DFT results

BSe$_3$Tl$_3$ (P2$_1$/m, No. 11); PBE; net magnetization: 0.0 μ_B/atom
FeMnP$_2$ (Pmc2$_1$, No. 26); r2SCAN; net magnetization: 0.0 μ_B/atom
GaPdTm (Pnma, No. 62); PBE (remark: 4f moments left out); net magnetization: 0.0 μ_B/atom
F$_4$FeLi (I4$_1$/a, No. 88); r2SCAN+U; net magnetization: 0.0 μ_B/atom
rhenium trioxide (ReO$_3$) (Pmmm, No. 47); r2SCAN; net magnetization: 0.0 μ_B/atom
Sc2MgAl (Fm-3m); r2SCAN; net magnetization: 0.0 μ_B/atom
LiO$_4$ScSi (I$\bar{4}$, No. 82); r2SCAN; net magnetization: 0.0 μ_B/atom
KO$_6$RuSrTi (F$\bar{4}$3m, No. 216); r2SCAN+rVV10; net magnetization: 0.0 μ_B/atom
Ac$_2$LiO$_7$Si$_2$ (P$\bar{4}$2$_1$m, No. 113); r2SCAN; net magnetization: 0.1 μ_B/atom
Hg$_2$Li$_3$Mg$_2$ (R$\bar{3}$m, No. 166); r2SCAN; net magnetization: 0.0 μ_B/atom
PtZr$_3$ (Pm$\bar{3}$n, No. 223); PBE; net magnetization: 0.0 μ_B/atom
CsRbNaAs7 (P1); r2SCAN; net magnetization: 0.0 μ_B/atom
LiMgO$_4$Ta (Cmcm, No. 63); HSE06; net magnetization: 0.0 μ_B/atom
Cs5Sc3Sb2Te10 (C2/m); r2SCAN+D3; net magnetization: 0.0 μ_B/atom
ILa$_5$Pb$_3$ (P6$_3$/mcm, No. 193); r2SCAN; net magnetization: 0.2 μ_B/atom
H$_5$Li$_3$Zn (I4/mcm, No. 140); PBE; net magnetization: 0.0 μ_B/atom
BeMnPN3 (#9); r2SCAN+rVV10; net magnetization: 0.0 μ_B/atom
F$_6$NaU (Fm$\bar{3}$m, No. 225); r2SCAN (remark: the magnetic order is undecided); net magnetization: 0.1 μ_B/atom
Ir$_4$Sn$_3$Zr$_4$ (P$\bar{4}$3m, No. 215); r2SCAN; net magnetization: 0.0 μ_B/atom
Na$_2$O$_4$TiZn (P2/c, No. 13); r2SCAN; net magnetization: 0.0 μ_B/atom
MgOs$_2$W (Fm$\bar{3}$m, No. 225); r2SCAN; net magnetization: 0.0 μ_B/atom
AlLaMn (Imma, No. 74); r2SCAN; net magnetization: 0.0 μ_B/atom
Co$_2$Cu (P$\bar{3}$m1, No. 164); r2SCAN (remark: the magnetic order is undecided); net magnetization: 0.0 μ_B/atom
K2NiBr4 (I4/mmm); r2SCAN+rVV10; net magnetization: 0.0 μ_B/atom